DFT results

formula & space group & case & theory & calculated band gap [eV] & experimental value \\
\hline
Mo$_2$Co$_3$Al intermetallic & Cmmm & under an applied pressure of 4 GPa & r2SCAN meta-GGA & 0.00 & - \\
27H-silicon carbide & - & +0.5% axial strain in the [11$\bar{2}$0] direction & HSE06 hybrid DFT & 2.80 & unstrained SiC (phase not stated): band gap 3.3 eV \\
AgMgPS2O2 & C2 & - & DD-RSH-CAM & 4.82 & - \\
uranium gold antimonide (UAuSb$_2$) & P4/nmm & +3% biaxial (001) strain at constant perpendicular cell length & HSE06 hybrid DFT & 0.00 & - \\